Calculated properties

Au1 Se3 Sr1 Y1 [Cmcm] / r2SCAN+rVV10 / conduction-band density-of-states effective mass 0.50 mₑ / conduction band effective density of states N$_{c}$ at 300 K 8.9e+18 cm^-3 / energy offset of the second conduction band from the first 0.14 eV / hole mass 0.64 mₑ / effective hole mass for density of states calculations 0.78 mₑ / effective density of states in the valence band at 300 K 1.7e+19 cm^-3
Ba1 Lu2 O5 Pd1 [P4/mbm] / r²SCAN / V/N 13.3 Å³ per atom